Simulation summary

Ca3FeN3 [Cmcm], (001) surface, 12.4 Å film | r²SCAN | specific surface energy 0.95 J/m²
monoclinic Be3Cd2Zn2Se7 [Cm, #8], Te_Se (site 2 of 7), site fraction 1/21 | HSE06 (remark: doubtful: it includes the strain energy of another functional's geometry) | energy of substitution 0.50 eV